Simulation summary

crystal, symmetry, functional, result
BaHAsO4·H2O, #61, r²SCAN, n(As 4p) per atom summed over filled states 1.2; As 4p-band center vs. VBM (occupied states) -3.95 eV; n(O 2p) per atom summed over filled states 5.1; O 2p-band center vs. VBM (occupied states) -2.10 eV
C13H10ClN3O3, #2, HSE06, computed E_g (direct) 3.84 eV; computed band-gap energy (incl. SOC) 3.74 eV
Ag1 Ca1 In4 Mg2, #166, r²SCAN, mean Bader atomic volume of calcium 14.9 Å³; mean Bader atomic volume of magnesium 8.7 Å³; mean Bader atomic volume of silver 22.5 Å³; mean Bader atomic volume of indium 34.0 Å³
Ca2 Cu1 Si1, #11, r²SCAN, copper electric field gradient (V_zz) -8.30 ×10²¹ V/m²; Cu quadrupolar asymmetry parameter η_Q 0.82; Cu quadrupolar coupling constant C_Q (absolute value) 44.1 MHz; highest nuclear quadrupole resonance frequency of copper 24.4 MHz; silicon electric field gradient (V_zz) 1.82 ×10²¹ V/m²; Si quadrupolar asymmetry parameter η_Q 0.75